First-principles data

## LaCa2Na5N2 in P3m1
vdW-DF-cx results
average volume per atom: 29.1 Å^3/atom

## Sc4NbP5 in P63/mmc
r2SCAN results
average volume per atom: 18.1 Å^3/atom

## Sn3LaKTe5 in R3m
HSE06+D3 results
average volume per atom: 33.1 Å^3/atom

## Mo2V2O11 in P1
r2SCANh results
average volume per atom: 13.1 Å^3/atom